hydrogen-passivated Si(100)-2×1 surface with one hydrogen atom on each dimer atom, etch step F2(g) → F (on a further Si and a further Si) + F (on the site's neighbour Si), with the surface's Si-Si parted (the first reaction of F2 near the Si-Si back bond of (*Si)2(*SiH)SiH; biaxially strained by -2%), supercell cross-section 1.14 nm² / r2SCAN+rVV10 / out-of-plane dipole change per cell with the reaction products still adsorbed (relative to the surface before reaction, positive outwards) -0.02 e Å
(101) surface of α-cristobalite SiO2 with 4.9 Q³ silanols per nm², reaction O-GaEt2* + OH → O-GaEt(CH2CH2)* + H2O (hydrogen abstraction by a radical; following O-H* + GaEt3 → O-GaEt2* + C2H6; the grafted Ga is bonded to one O and one OH of the surface), slab area 1.63 nm² per cell / r2SCAN+rVV10 / Δμ⊥ per cell after the step vs. the surface before it (positive outward, any gas product removed) -0.02 e Å
Si0.5Ge0.5(100)-(2×1):H (one H per dimer atom), etch step (*GeH)(*Si)2SiH + Cl2(g) → (*GeH)(*Si)SiHCl + *SiCl (Cl2 breaking the Si-Si back bond), scission of the 2.36 Å bond at the Si center initially coordinated by one H (1.49 Å), two Si (2.35, 2.36 Å) and one Ge (2.46 Å), 1.22 nm² cell / r2SCAN+rVV10 (remark: one random arrangement of the alloy) / change in supercell dipole along the outward surface normal, from the pre-reaction surface to the post-reaction surface free of gaseous products -0.22 e Å
β-Si3N4(0001) with 6.0 NH2 and 6.0 NH per nm², reaction Ta-N-H* + Ti(NMe2)4 → Ta-N-Ti(NMe2)3* + HNMe2 (next cycle's ligand exchange; following N-H* + TaCl5 → N-TaCl4* + HCl and then N-TaCl4* + NH3 → N-TaCl3(NH2)* + HCl and then N-TaCl3(NH2)* + NH3 → N-TaCl2(NH2)2* + HCl and then N-TaCl2(NH2)2* + NH3 → N-TaCl(NH2)3* + HCl and then N-TaCl(NH2)3* + NH3 → N-Ta(NH2)4* + HCl; the grafted Ta is bonded to one NH of the surface), 1.50 nm² cell / r2SCAN+rVV10 (remark: other bonds change too) / outward dipole moment of the cell at the transition state relative to the unreacted surface -0.02 e Å